DFT results

hybrid DFT (HSE06) predicts that a free-standing 2D crystal of Pt3TeSe5 (remark: doubtful) has an ionization energy of 6.09 eV.
DFT (r2SCAN) predicts that Cu at the Rh position (Cu_Rh) (next to 4 Rh, 8 Ti and 2 V) in Ti6VRh5 (C2/m) (1 out of 15) has a density of states within about 0.4 eV of the Fermi level of 0.799 states/eV per atom.
DFT (r2SCAN) gives Ca at the Mg position (Ca_Mg) in MgMoN2 (P6_3/mmc) (1 out of 8) (remark: doubtful) a substitution energy of 0.43 eV.
DFT (PBEsol) gives KAgCO3 (Ibca) an energy of formation of -1.36 eV/atom.
DFT (r2SCAN) gives Na substituting for Ca (site 2 of 3) in Ca2MgAg3 (P-3m1) (1 in 12) a lattice constant a of 5.040 Å, a lattice constant c of 12.32 Å, a mean distance from the doped site to its 8 nearest neighbours of 2.913 Å and a change in volume per atom of -0.973 %.
mBEEF predicts that Li substituting for Ag in AgAl7 (Fm-3m) (1 in 4) (remark: doubtful: it includes the strain energy of another functional's geometry) has a substitution energy of -0.05 eV.
hybrid DFT (HSE06) predicts that TaSn2(0001) (P6_222) (4.9 Å slab) has a work function of 4.15 eV.
DFT (PBEsol) predicts that the (110) surface of Hg2SSe (I-42d) (8.5 Å film) has an electron affinity of 4.78 eV.
MEAM (force field) gives Ca5Mg (P4/mmm) (remark: without LO-TO splitting) a top optical phonon of 186 cm-1.
PBEsol+DMFT predicts that ZrNi4P2 (P42/mnm) has a largest lasting moment of a d shell in the paramagnet of 0.071 μB and a largest instantaneous moment of a d shell of 0.995 μB.
DFT-LDA gives Cu5Al2Si(100) (I4/mmm) (3.8 Å slab) (remark: doubtful: it includes the strain energy of another functional's geometry) a surface energy of 1.56 J/m2.
hybrid DFT (HSE06) predicts that Co7Ni (Fm-3m) has an energy of formation of -0.17 eV/atom.
MACE-MPA-0 (machine-learned potential) predicts that GeTaO3 (C2) has a volume of 16.6 Å³/atom.
HSE06+D3(BJ) predicts that a neutral native S interstitial (S_i) in HfTaSSe3 (P3m1) (24 atoms per supercell, pure elements as reference) (remark: doubtful: it includes the strain energy of another functional's geometry) has a defect formation energy of 0.06 eV.
GAM gives InAlAsSb(100) (Pmmn) (12.5 Å slab) (remark: doubtful: it includes the strain energy of another functional's geometry) a surface energy of 0.13 J/m2.
PET-OMAD-S (machine-learned potential) predicts that InGa4As4Sb(100) (Imm2) (8.3 Å slab) has a surface energy of 0.56 J/m2.
MS-B86bl predicts that a free-standing 2D crystal of Nb5Se2 (I4/mmm) (layer number N = 1) (remark: doubtful: it includes the strain energy of another functional's geometry) has an energy of formation of -0.44 eV/atom.
DFT (r2SCAN) predicts that Co2Pt2Ni3(001) (I4/mmm) (12.2 Å slab) has a mean distance to the nearest neighbour of 2.482 Å, a distance between the film's outermost nuclei of 9.937 Å and a shortest distance between two atoms of 2.422 Å.
PET-OMat-S (machine-learned potential) gives SrPb4SeS4 (Imm2) a highest zone-centre vibration of the computed cell of 221.0 cm⁻¹ and an energy of mixing from SrPb4Se5 and SrPb4S5 in the Immm structure of 0.716 meV/atom.
DFT (PBEsol) gives Sn at the Mg position (Sn_Mg) (site 1 of 2) in Mg3WPt12 (P4/mmm) (1 out of 6) a density of states within about 0.4 eV of the Fermi level of 0.624 states/eV per atom.
DFT (PBEsol) gives CrAs2 (C2/m) a volume of 14.8 Å³/atom.
DFT (r2SCAN) gives S substituting for O (site 2 of 4) in Na4GeO4 (P-1) (1 in 16) a substitution energy of 2.18 eV.
DFT (PBEsol) predicts that pyroxene-type BiGaO3(001) (19.8 Å slab) has an electron affinity of 3.00 eV.
hybrid DFT (HSE06) predicts that a neutral Sc vacancy (6-fold site) in Sc5CuS8 (F-43m) (28-atom cell, from the pure elements) (remark: doubtful: it includes the strain energy of another functional's geometry) has a defect formation energy of 9.15 eV.
DFT (PBEsol) gives MnFe3Ni8 (Fmmm) a volume of 10.7 Å³/atom.
r²SCAN+SOC predicts that TiNb7(100) (I4/mmm) (4.6 Å slab) (remark: doubtful) has a density of states within about 0.2 eV of the Fermi level of 1.255 states/eV per atom.
DFT (r2SCAN) predicts that TaSi2C3 (Cm) has a lattice constant a of 12.03 Å, a lattice constant b of 3.177 Å and a lattice constant c of 7.664 Å.
DFT (r2SCAN) predicts that a neutral vacancy on the Bi sublattice (V_Bi) in Ba2Bi (I4/mmm) (Bi-rich environment, 30 atoms per supercell) has a defect formation energy of 3.79 eV.
DFT-LDA predicts that a neutral vacancy on the Pt sublattice (V_Pt) (site 4 of 4) in HfPt4Se9Te (P3m1) (45 atoms per supercell, pure elements as reference) (remark: doubtful: it includes the strain energy of another functional's geometry) has a defect formation energy of 3.35 eV.
DFT (r2SCAN) gives a neutral native N interstitial (N_i) in GaAl2N3 (P4/nmm) (cell size N_atoms = 48) a computed gap between filled and empty levels of 0.000 eV.
DFT-LDA predicts that LaNiGe3(100) (I4mm) (6.6 Å slab) (remark: doubtful: it includes the strain energy of another functional's geometry) has a surface energy of 1.12 J/m2.
HLE17 gives a free-standing 2D crystal of ordered Sb2S0.5Te2.5 (Cm) (3 monolayers) (remark: doubtful) an ionization energy of 5.48 eV.